DFT results

Within LDA, AlGaIn2Sb3As [No. 6] is found to have a formation energy referenced to the R3m phases of In2GaAlAs4 and In2GaAlSb4 of 15.26 meV/atom.